DFT results

Calculations on antisite disorder in NiAl (space group Pm-3m) (long-range order parameter 0.00, where 1 is ordered and 0 random, atoms at rest, averaged over directions) with r2SCAN + Kubo-Greenwood on PBEsol geometries (remark: not checked against measurements; the lattice partly rebuilt itself on relaxing; a cell changed shape, which a film might not allow) yield a residual electrical resistivity of 93.8 micro-ohm cm.
With HSE06 hybrid DFT, we obtain for an O vacancy capturing one H in amorphous In-Ga-O (In:Ga = 1:1) (mean over 7 sites with 1 In + 2 Ga around the site) (remark: a learned potential made the glass; not checked against measurements) a reaction energy per H for filling the vacancy from H2 gas (negative = favorable), charge state 0 when empty and +1 when filled, Fermi level at the CBM of -0.29 eV.
Calculations on HCl-induced rupture of the Zn–O bond of Zn(OH)(H2O)2–OGa(OH)2(H2O) in aqueous medium (cluster representing an oxide of In, Ga, Zn or Sn, like IGZO or ITO) (3 further explicit waters, etchant at 1 mol/L, its parts already together, a path on which the metal first binds the new group) with PBE0-D3(BJ)/SMD//B3LYP-D4 (remark: this method missed its lab check; the change with temperature is unreliable; the metal has fewer neighbors than in many solids, so may react far more easily than its film; the metal may hold too few waters; ωB97M-V's barriers on metals are below measured ones; forms with a further bridge, which can be much lower, were left out) yield a log₁₀(k_TST/s⁻¹) per bond (80 °C, [preassociated etchant] = 1 M) of 8.1.
With r2SCAN+rVV10, we obtain for the band of the rock of CH3 bonded to N (mixed with the antisymmetric deformation of CH3 bonded to N; the highest in wavenumber of 3 such; 2 modes per cell) at the reacting site before the step O-Hf(C5H5)(NMe2)2* → O-HfH(C5H5)(NMe2)* + MeN=CH2 (earlier: HfCp(NMe2)3 binds at O-H and loses NMe2 as HNMe2) on low-cristobalite SiO2(101) (single-silanol coverage: 4.9 nm⁻²) (1.6 nm² cell) (remark: such values missed their lab check in r2SCAN+rVV10) a lowest harmonic frequency in the band of 1259 cm⁻¹ and an ω_harm (highest mode of the band) of 1289 cm⁻¹.
Calculations on the reaction Ir(acac)(CO)2(g) + N2H4(g) → Ir(s) + 1/2 C2H4(g) + 2 HCN(g) + 4 CO(g) + 7/2 H2(g) (acac: acetylacetonate) with optB88-vdW//rev-vdW-DF2 (remark: this method missed its lab check, putting depositions too far uphill) yield a reaction energy (electronic) of 6.68 eV, a free energy of reaction, ΔGr, at 200 °C and a partial pressure of 1 bar for each gas of 0.04 eV, a free energy of reaction, ΔGr, at 300 °C and a partial pressure of 1 bar for each gas of -1.09 eV and a free energy of reaction, ΔGr, at 400 °C and a partial pressure of 1 bar for each gas of -2.23 eV.
Calculations on Sc-doped wurtzite GaN with Sc on 41.7% of cation sites ((0001) film at +2% biaxial strain, one quasi-random Ga28Sc20N48 cell) with DFT-LDA (remark: not checked against measurements) yield a static dielectric tensor component ε11 = ε22 at constant strain (3 ∥ c) of 11.64 and a c-axis static dielectric constant, strain-clamped of 16.78.
Calculations on interstitial Ag in ZnInGaO4 (space group No. 160) (with the pure elements as reservoirs) with r2SCAN with HSE06 band edges (remark: a lower state may be missing; not checked against measurements) yield a ΔHf (EF = E_VBM + Eg/2) of 2.71 eV and a ground-state defect charge for EF − EV = Eg/2 of 1 e.
With PBE0-D3(BJ)/SMD//B3LYP-D4, we obtain for the aqueous cleavage of the Si-C bond of SiF3-CH3 (a cluster model of a low-k organosilicate) by HF2⁻ (2 further explicit waters, etchant at 1 mol/L, associative path) (remark: this method missed its lab check; the change with temperature is unreliable) a log10 of the reaction rate per bond in 1/s from the Eyring equation at 80 °C with 1 M etchant of -7.0.
Calculations on an ordered alloy with In substituting for 1 of 4 Ga atoms in GaN (space group No. 186) (wurtzite structure, neutral Ga3InN4 cell of symmetry P3m1, In fills whole (0001) planes, in tension along [0001], other stresses relaxed) with r2SCAN meta-GGA yield a true stress at 1% tensile strain of 3.22 GPa, a true stress at 2.5% tensile strain of 8.01 GPa, a true stress at 5% tensile strain of 15.7 GPa, a true stress at 7.5% tensile strain of 22.5 GPa, a true stress at 10% tensile strain of 28.0 GPa and a true stress at 12.5% tensile strain of 31.5 GPa.
Calculations on the Ge–vacancy complex (Ge_Ga–V_Ga) in beta-Ga2O3 (space group No. 12) (charge 0, spin 1, on the Ga site with 4 O at a mean 1.84 Å and the Ga site with 4 O at a mean 1.84 Å, about C2h symmetry, nucleus: Ge with 6 O at 1.90 to 1.93 Å, part of the defect, 3.72 Å from the atom with the most spin) with r2SCAN on HSE06 geometries (remark: the isotropic part lacks core polarization) yield an isotropic ⁷³Ge hyperfine constant of 0.58 MHz and a ⁷³Ge axial hyperfine parameter b (defined by A∥ = a + 2b) of -0.06 MHz.
Calculations on loss of one H atom from adsorbed CH2CHCHCH to the surface, forming CHCHCHCH* and H*, on Al-terminated CuAl2(001) (θ phase) with optB88-vdW//rev-vdW-DF2 (remark: not checked against measurements) yield a reaction energy for separately adsorbed reactants and products of 0.57 eV.
With ωB97M-V/SMD//B3LYP-D4 with no outer waters, we obtain for [HfCl3(H2O)5]+ (solvent: water) (dodecahedral, singlet) a Hf partial atomic charge (IAO) of 1.46 e, an average intrinsic atomic orbital (IAO) charge per Cl ligand of -0.50 e, an average intrinsic atomic orbital (IAO) charge per coordinated water molecule of 0.21 e and a partial charge on the most positive H atom from intrinsic atomic orbital analysis of 0.446 e.
With scalar-relativistic r2SCAN, we obtain for an isolated system of one neutral cobalt atom and one neutral iridium atom (lowest electronic state found, relative to the separate atoms) (remark: not checked against measurements; r2SCAN's free Co atom has a configuration that isn't the lowest in CCSD(T); lacks spin-orbit coupling, which matters here) an interatomic potential at 1.6 Å of 3.154 eV, an interatomic potential at 1.8 Å of -1.572 eV and an interatomic potential at 2 Å of -2.874 eV.
Calculations on the gas-phase reaction Ru(dmbd)(CO)3 → Ru(dmbd)(CO)2 + CO (dmbd: 2,3-dimethylbutadiene) with optB88-vdW//PBE0-D3(BJ) (remark: the same calculation in ωB97M-V missed its lab check) yield an enthalpy of reaction at 298 K of 175.4 kJ/mol.
Calculations on the third transition state in the aqueous cleavage of the Zr-O bond of Zr(OH)3-OSi(OH)3 (a cluster model of a silicate of Zr) by F⁻ (3 further explicit waters, etchant at 1 mol/L, a path on which the metal first binds the new group; at this point: Zr-O breaks) with ωB97M-V/SMD//B3LYP-D4 yield a Zr-O WBO (bond to leaving group) of 0.04, an IAO partial charge of the central Zr of 1.82 e and an IAO partial charge of the leaving oxygen atom of -0.94 e.
Calculations on an O atom (bonded to 2 In and 2 Zn; 2.25 Å from the defect) at an O vacancy holding two H (charge +2; as one H on metal and a hydroxyl; the missing O was bonded to 4 In; nearest metals In at 1.9 Å, In at 2.2 Å, In at 2.3 Å, In at 2.3 Å and Zn at 3.5 Å) in amorphous In-Zn oxide (In:Zn = 1:1) with r2SCAN meta-GGA (remark: not checked against measurements; a learned potential made the glass; without the cell's charged background, about 0.2 eV higher per unit of positive charge; with the core hole its sign may differ) yield a ΔEB(O 1s, initial state) with respect to the pristine-film O average of 0.09 eV and an initial-state oxygen 1s core-electron binding energy minus that of the same atom without the defect of -0.14 eV.
Calculations on the gas-phase dissociative ionization e⁻ + iPrOH → iPr + OH⁺ + 2 e⁻ (parent molecule: isopropanol) with PBE0-D3(BJ)//ωB97X-D3(BJ) yield a thermochemical onset at 0 K of 16.80 eV.
Calculations on an O vacancy in amorphous In-Zn oxide (In:Zn = 2:1) (168-atom sample no. 6) with HISS + transition-state theory with r2SCAN prefactors (remark: a learned potential made the glass; not checked against measurements) yield an activation energy Ea for diffusion of the defect with charge +2 between 100 and 400 °C of 1.02 eV and a log10 D0 (cm²/s), q = +2, 100–400 °C of -1.5.
Calculations on Ce-substituted Pca2₁ Hf0.5Zr0.5O2, 6.25% of cation sites ((001) film at -1% biaxial strain, one quasi-random Hf15Zr15Ce2O64 cell, single domain, axis 1 the long one and 3 along the polarization as counted from fluorite) with r2SCAN meta-GGA (remark: not checked against measurements) yield a piezoelectric modulus e33 of -1.11 C/m², a piezoelectric modulus e31 of -1.34 C/m², a piezoelectric modulus e32 of -1.61 C/m², a piezoelectric modulus e15 of -0.14 C/m² and a piezoelectric modulus e24 of 0.75 C/m².
Calculations on the protolytic ligand substitution of TiBr4(g) with HN(CH3)2(g) that produces Ti(N(CH3)2)Br3(g) and releases HBr(g) with PW6B95-D3(BJ)//ωB97X-D3(BJ) (remark: the same calculation in ωB97M-V missed its lab check on transition metals' reaction enthalpies) yield a ΔH_rxn at 298 K of 30.8 kJ/mol.
Calculations on a Si atom (bonded to 4 O at 1.59 to 1.67 Å; 5.4 Å into the amorphous SiO2 from the electrode's outer plane) in a stack of amorphous SiO2 sandwiched between TaN(001) electrodes with 4.0 additional O atoms/nm² with r2SCAN ΔSCF (remark: atoms' shifts narrowly missed their lab check; one small model of the interface; the shift's zero is unsure by a few tenths of an eV; the frozen core made Si's shifts 12% too large in test molecules) yield a Si 2p BE shift (reference: mean peak position in amorphous SiO2, 3–5.5 Å from the metal) of -0.20 eV.
Calculations on HCOO adsorbed on Mo(110) with an O precoverage of 6.2 nm⁻² (1.12 nm² cell) with rev-vdW-DF2 yield a Bader charge on the adsorbate (net) of -0.67 e, a Δφ on adsorption of -0.33 eV and a maximum harmonic vibrational wavenumber of the adsorbate of 2996 cm⁻¹.
Calculations on Ru(0001) with adsorbed NH2 with r2SCAN+rVV10//rev-vdW-DF2 (remark: the same calculation in rev-vdW-DF2 missed its lab check) yield a ΔE_form (ref. NH3(g) and H2(g)) of -0.81 eV.
With PBEsol (partly with r2SCAN force constants) + T-matrix and Boltzmann transport, we obtain for a substitutional B impurity at the Si site in beta-Si3N4 (charge -1, no free-carrier scattering, averaged over directions) (remark: the same calculation in r2SCAN missed its lab check on dopants that give free carriers; the defect's scattering is probably a little low; this method makes the pure crystal's conductivity far too high; a defect's relative effect may be much too large) a defect concentration for a 10% reduction in lattice thermal conductivity at room temperature of 5.3e+19 cm⁻³ and a defect concentration for a 50% reduction in lattice thermal conductivity at room temperature of 9e+20 cm⁻³.